Computed values

Task: estimate the ωB97M-V//ωB97X-D3(BJ) result for the gas-phase reaction e + BCl<sub>2</sub>(NC<sub>4</sub>H<sub>8</sub>) → BCl(NC<sub>4</sub>H<sub>8</sub>) + Cl⁺ + 2e (ligand: pyrrolidino) (remark: not checked against measurements).
Answer: thermodynamic threshold energy at 0 K 18.30 eV

Q: What does ωB97M-V//ωB97X-D3(BJ) give for the gas-phase dissociative ionization e⁻ + SbH2(NEt2) → SbH(NEt2) + H⁺ + 2 e⁻ (remark: not checked against measurements)?
A: The thermodynamic threshold energy at 0 K is 16.07 eV.

Task: estimate the PBE0-D3(BJ)//ωB97X-D3(BJ) result for the gas-phase dissociative ionization e⁻ + BH(NMe2)2 → BH(NMe2) + NMe2⁺ (rearranged) + 2 e⁻ (remark: not checked against measurements).
Answer: thermodynamic threshold energy at 0 K 10.52 eV

Task: estimate the PBE0-D3(BJ)//ωB97X-D3(BJ) result for the gas-phase dissociative ionization e⁻ + As(NH2)(NHtBu)2 → As(NHtBu)2⁺ + NH2 + 2 e⁻ (remark: not checked against measurements).
Answer: thermodynamic threshold energy at 0 K 8.40 eV